r2SCAN+U gives triclinic BaSn<sub>2</sub>VF<sub>8</sub> (space group P-1, triclinic) (remark: without LO-TO splitting) a highest optical phonon frequency at Γ of 470 cm⁻¹.
r2SCAN+rVV10 gives monoclinic Sr<sub>2</sub>ZnBiP (space group P2<sub>1</sub>/m, monoclinic) (remark: without LO-TO splitting) a highest optical phonon frequency at Γ of 370 cm⁻¹.
r²SCAN predicts that orthorhombic Tl<sub>2</sub>SrO<sub>4</sub> (space group Pnma, orthorhombic) (remark: without LO-TO splitting) has a highest optical phonon frequency at Γ of 541 cm⁻¹.
r2SCAN+rVV10 gives monoclinic CaN<sub>2</sub>F<sub>2</sub> (space group C2/m, monoclinic) (remark: has imaginary modes; without LO-TO splitting) a highest optical phonon frequency at Γ of 2406 cm⁻¹.